DFT results

Si(001)-2x1 with a chemisorbed H layer, band of the antisymmetric B-H stretch of BH2 bonded to two Si (one mode per cell) at the reacting site after the step BH3(g) + H* → BH2* + H2(g) (at a surface Si atom), in-plane cell area of 2.4 nm²
functional: PBEsol
remark: the product may have lower forms
average length of the bonds undergoing the stretching vibration: 1.215 Å

(0001) surface of β-Si₃N₄ bearing 6.0 NH₂ and 6.0 NH per square nanometer, band of the antisymmetric N-H stretch of hydrogen-bonded NH2 bonded to Hf and Si (one mode per cell) at the reacting site before the step N-HfCl3* + NH3 → N-HfCl2(NH2)* + HCl (earlier: HfCl4 binds at N-H and loses Cl as HCl), in-plane cell area of 1.5 nm²
functional: PBEsol
average length of the bonds undergoing the stretching vibration: 1.034 Å

α-cristobalite SiO2(101) with 4.9 single silanols per nm², band of the Si-O stretch of OH bonded to Si (mixed with the motion of the slab's own bonds; bend of OH bonded to Si; the highest in wavenumber of 3 such; one mode per cell) at the reacting site after the step O-H* + Si(nPr)(OMe)3 → O-Si(nPr)(OMe)2* + MeOH, 1.6 nm² cell
functional: rev-vdW-DF2
remark: the product may have lower forms
average length of the bonds undergoing the stretching vibration: 1.619 Å

hydroxylated α-Al₂O₃(0001) (15.3 bridging OH/nm²), band of the Al-O stretch of OH bonded to two Al (one mode per cell) at the reacting site after the step O-H* + MoCl5 → O-MoCl4* + HCl, in-plane cell area of 1.4 nm²
functional: r2SCAN+rVV10
remark: the product may have lower forms
average length of the bonds undergoing the stretching vibration: 1.788 Å
Cartesian interatomic force constant along the bond: 13.1 eV/Å²

hydroxylated monoclinic HfO₂(1̄11) with terminal and bridging OH densities of 2.3 and 2.3 nm⁻² respectively, band of the C-C stretch of CH bonded to two C (mixed with the bend of CH bonded to two C; the highest in wavenumber of 3 such; 2 modes per cell) at the reacting site after the step OH* + aniline → NHPh* + H2O, in-plane cell area of 1.3 nm²
functional: rev-vdW-DF2
remark: the product may have lower forms
average length of the bonds undergoing the stretching vibration: 1.401 Å